Calculated properties

YIrPO (No. 129), 193Ir Mössbauer spectrum | r²SCAN | quadrupole splitting (Ir) 0.60 mm/s | field gradient Vzz (Ir) 3.90 ×10²¹ V/m² | field gradient's asymmetry (Ir) 0.00
Zr$_2$MnPd (No. 123) | r²SCAN | mean spins by Hirshfeld partitioning (Mn) 3.29 μB